formula & space group & case & measured & functional & calculated band gap [eV] \\
\hline
AlNSc$_3$ & Cmmm, no. 65 & - & - & hybrid DFT (HSE06) & 0.00 \\
GeInS$_3$ & C2/m, no. 12 & -2% biaxial strain in the (001) plane & - & optB86b-vdW & 0.98 \\
Ba$_2$MgSr & P4/mmm, no. 123 & on the lattice of Ba2SrZn & - & HSE12s & 0.00 \\
Cu$_5$NiPt$_2$ & I4/mmm, no. 139 & -1% biaxial strain in the (100) plane & - & DFT (r2SCAN) & 0.00 \\
Al$_4$FePd$_3$ & P4/mmm, no. 123 & - & - & SCAN & 0.00 \\
CoFe$_2$Pt$_2$ & I4mm, no. 107 & - & - & hybrid DFT (HSE06) & 0.00 \\
As$_2$Se$_3$ & Pnma, no. 62 & - & As2Se3 (phase not stated): optical gap = 1.78 eV (single crystal, 298 K, photon energy where absorption coefficient is 100 cm-1) & DFT (LDA) & 0.61 \\
InZrCu4 & F-43m & - & - & hybrid DFT (HSE06) & 0.00 \\
Be$_5$CdHgS$_7$ & R3m, no. 160 & - & - & DFT (r2SCAN) & 1.65 \\
ScSe$_2$Zn & P4/mmm, no. 123 & on the lattice of MgScSe2 & - & hybrid DFT (HSE06) & 0.00 \\
Hf$_2$SSe$_5$Zr & Cm, no. 8 & +1% biaxial strain in the (001) plane & - & DD-r²SCANH & 1.52 \\
TeTi$_3$ & P6$_3$/mmc, no. 194 & - & - & hybrid DFT (HSE06) & 0.00 \\